The reaction Hf* + 4 F* + Sn(acac)2(g) → Hf vacancy + HfF3(acac)(g) + SnF(acac)(g) at a top Hf atom (originally bonded to 5 F and 1 O) on amorphous HfO₂ film surface carrying 6.7 fluorine atoms per nm² (1.19 nm² surface cell) was studied in ωB97M-V//r2SCAN+rVV10 (remark: r2SCAN+rVV10 missed its lab check on which materials etch; one patch of a glass that a learned potential made; the surface is metastable, as it has a lower form), where its overall ΔE per removed atom equals 3.96 eV.

Within r2SCAN+rVV10, the reaction La* + 3 Cl* + NH3(g) → La vacancy + LaCl3(NH3)(g) at a top La atom (originally bonded to 8 Cl) on LaCl3(10-10) (1.96 nm² cell) (remark: not checked against measurements) is found to have an overall ΔE per removed atom of 3.67 eV.

The reaction Al* + 3 F* + HNMe2(g) → Al vacancy + AlF2(NMe2)(g) + HF(g) at a top Al atom (originally bonded to 3 O and 3 F) on fluorinated α-Al₂O₃(0001), θ(F) = 15.3 nm⁻² (1.37 nm² surface cell) was studied in r2SCAN+rVV10 (remark: this method missed its lab check on which materials etch), where its overall ΔE per removed atom equals 5.75 eV.

Within rev-vdW-DF2//r2SCAN+rVV10, the etch reaction ZrF4(s) + 3 HCl(g) → ZrFCl3(g) + 3 HF(g) of bulk solid phase of ZrF₄ (space group C2/c) (remark: only r2SCAN+rVV10 has a lab check's verdict) is found to have an overall ΔE per removed atom of 2.57 eV.